Calculated properties

Crystal & Theory & Shortest Ru–Al bond length between adsorbate and surface [Å] & Shortest bond from adsorbate Ru to surface Ru [Å] & Shortest C–Al bond length between adsorbate and surface [Å] & Longest intra-adsorbate C-C bond length [Å] & d$_{max}$(Ru-C) within the adsorbate [Å] \\
\hline
Ru(CH3C(CH2)C(CH2)CH2) adsorbed on Al-terminated RuAl(100) & rev-vdW-DF2 & 2.39 & 2.96 & 2.12 & 1.53 & 2.27 \\